First-principles data

[PBEsol] Sn2Si4C3Ge3 in Cm, -2.4% biaxial strain in the (010) plane: volume = 16.4 A^3/atom